First-principles data

compound & symmetry & case & theory & remark & E$_{vac}$ − E$_{F}$ [eV] \\
\hline
Co5Pt4 & - & (110) film, about 11 Å thick ({100} on the underlying cubic axes), with Fe for the outermost Co & r2SCAN meta-GGA & - & 4.96 \\
(10$\bar{1}$0) Y$_{3}$AsS$_{2}$ surface & P$\bar{3}$m1 & 13.6 Å thick layer & SOGGA & - & 3.36 \\
(11$\bar{2}$0) La$_{2}$CoSi surface & R3m & 4.0 Å thick layer & HSE06 hybrid DFT & - & 3.09 \\
(0001) Ba$_{3}$Sr$_{3}$Ca surface & P6$_{3}$/m & 6.9 Å thick layer & r2SCAN meta-GGA & - & 2.42 \\
ScTiIr & - & thin film exposing the (001) face, thickness ≈ 8 Å, indices referred to the ordered cell, La substituted for the outermost Sc & EV93 & doubtful & 2.20 \\
(110) Co$_{2}$ZnSi surface & Fm$\bar{3}$m & 7.9 Å thick layer & vdW-DF-cx & - & 4.85 \\
(11$\bar{2}$0) Zr$_{3}$N$_{2}$ surface & R3m & 6.4 Å thick layer & HSE06 hybrid DFT & - & 3.31 \\
(111) Ca$_{2}$Rh surface & Fm$\bar{3}$m & 11.8 Å thick layer & MS0 & - & 2.59 \\
(001) ZrPtGe surface & Pnma & 15.3 Å thick layer & DFT (PBEsol) & - & 4.09 \\
Fe2PdNi6 & - & (001) film, about 7 Å thick (on the ordered crystal's own axes), with Mn for the outermost Ni & HSE06 hybrid DFT & doubtful: the cells may be in different spin or electronic states, so their differences needn't come from the stated change & 3.70 \\
MnAu2Sn6 & Immm & (001) surface, 21.4 Å film & DFT (PBEsol) & - & 4.49 \\
Mg3Zn2Sn & P4/mmm & (110) surface, 9.4 Å film & DFT (PBEsol) & - & 3.77 \\
Y3Au2Zn & P4/mmm & (110) surface, 5.0 Å film & HSEsol & - & 3.46 \\
MgLa3Pt2AuIn2 & Amm2 & (110) surface, 8.0 Å film & DFT (PBEsol) & - & 3.19 \\
WSnS4 & Pmmn & sheet, 2 layers & DFT-LDA & - & 6.05 \\
(11$\bar{2}$0) HfTe surface & P$\bar{6}$m2 & 9.2 Å thick layer & DFT (PBEsol) & - & 3.65 \\
(100) Ni$_{3}$Si surface & I4/mmm & 8.7 Å thick layer & r2SCAN+rVV10 & - & 4.86 \\
(0001) Ta$_{4}$Nb$_{3}$ surface & R$\bar{3}$m & 6.6 Å thick layer & DFT (PBEsol) & - & 3.86 \\
TiTe & P4/nmm & 2D slab, 1 ML & rVV10 & - & 3.87 \\
(110) LaPt surface & Fm$\bar{3}$m & 12.6 Å thick layer & vdW-DF-cx & - & 3.35 \\
(110) W$_{3}$Cr$_{2}$ surface & P4/mmm & 8.6 Å thick layer & HSEsol & - & 5.02 \\
(100) IrPdGe$_{2}$ surface & Pmn2$_{1}$ & 5.4 Å thick layer & DFT-LDA & - & 4.95 \\
Nb2V2C3 & C2/m & (001) surface, 5.0 Å film & HSE06 hybrid DFT & - & 3.98 \\
HfTaSe & P4/nmm & 2D slab, 2 layers thick & vdW-DF3-opt2 & - & 4.25 \\
(001) Ru$_{5}$AuGa$_{6}$ surface & Immm & 19.1 Å thick layer & optB86b-vdW & - & 4.96 \\
(001) Ag$_{4}$ZnIn$_{2}$ surface & C2/m & 14.6 Å thick layer & SG4 & - & 3.91 \\
NbW$_{2}$Mo & - & thin film exposing the (010) face, ~9 Å thick, indexed on the ordered crystal's axes & rev-vdW-DF2 & - & 4.90 \\
Hf$_{2}$ZnIn & - & thin film exposing the (110) face, thickness ~8 Å, Ga replacing the outermost In atoms & DFT-LDA & - & 3.62 \\
(10$\bar{1}$0) TiMoN$_{2}$ surface & P$\bar{3}$m1 & 9.8 Å thick layer & DFT (PBEsol) & - & 4.30 \\
RbKPt2O4 & Amm2 & (010) surface, 11.8 Å film & r2SCAN meta-GGA & - & 3.74 \\
TiZn$_{3}$ & - & thin film exposing the (0001) face, thickness ~8 Å, Pt replacing the outermost Zn atoms & HSE06 hybrid DFT & - & 4.77 \\
(101) FeSn$_{4}$ surface & P4/mcc & 8.5 Å thick layer & r2SCAN meta-GGA & doubtful & 4.20 \\